Computed values

| crystal | space group | theory | electronic DOS in a window of about ±0.2 eV centered on the Fermi energy [states/eV per atom] |
|---|---|---|---|
| orthorhombic CoPt2Si6 | No. 71 | DFT-LDA | 0.167 |